r²SCAN predicts that N_S (site 2 of 3) in Pb₃S₄Sn (Pmn2₁, no. 31) (site fraction 1/16) has a ΔE_sub of 3.08 eV. mBEEF predicts that Hᵢ× in Al₅RuTaTi (P4/mmm, no. 123) (32-atom supercell, elemental reference states) (remark: doubtful: it includes the strain energy of another functional's geometry) has an E_form of 0.30 eV. PET-OMat-S (machine-learned potential) gives C₂Mo₃N₂Zr (010) (C2/m, no. 12) (5.9 Å thick film) a surface energy σ of 1.88 J/m². r²SCAN predicts that BPt₂ (P6₃/mmc, no. 194) has an E_form of -0.19 eV atom⁻¹. r²SCAN gives Hf2Ta2CN3 (P-3m1) an E_form of -1.40 eV atom⁻¹. r²SCAN predicts that a neutral In vacancy (site 1 of 4) in In4GaAs3Sb2 (Cm) (30-atom cell) has an average outward displacement of the defect's nearest neighbors of -0.376 Å and a maximum host-atom displacement of 0.580 Å. AM05 predicts that Cl_S in CNNaS (Pnma, no. 62) (site fraction 1/8) has a net spin magnetic moment per cell of 1.001 μB and a largest local magnetic moment (spin contribution) of 0.322 μB. r²SCAN+rVV10 gives RhTaZr₂ (110) (P4/mmm, no. 123) (7.0 Å thick film) a density of states within about 0.2 eV of the Fermi energy of 1.314 states/eV per atom. HSE03 predicts that CaSb₄V₃ (Fmmm, no. 69) has a density of states within about 0.4 eV of the Fermi energy of 0.616 states/eV per atom. SevenNet-l3i5 (machine-learned potential) gives Cd_Sb in Sb₂SnTe₄ (R-3m, no. 166) (site fraction 1/8) (remark: doubtful: it includes the strain energy of another functional's geometry) a ΔE_sub of -0.31 eV. r²SCAN+D4 gives As_Te in AuKTe (P6₃/mmc, no. 194) (site fraction 1/8) (remark: doubtful) a net spin magnetic moment per cell of 0.201 μB and a largest local magnetic moment (spin contribution) of 0.022 μB. PBEsol+SOC gives a (111)-cut slab of CoPt₃ (around 11 Å in thickness) a work function of 5.49 eV.